{"formula": "PdAl4Si", "sg": "R-3m", "xc": "PBEsol", "heat of formation [eV atom⁻¹]": -0.31}
{"formula": "MgTlO₆Cl", "sg": "P312, trigonal", "xc": "MACE-MPA-0 (machine-learned potential)", "heat of formation [eV atom⁻¹]": -0.46}
{"formula": "BaSb2Bi", "sg": "C2/m", "xc": "PET-OMat-S (machine-learned potential)", "heat of formation [eV atom⁻¹]": -0.44}
{"formula": "LuInSe₂", "sg": "Cm, monoclinic", "xc": "r2SCAN", "heat of formation [eV atom⁻¹]": -1.43}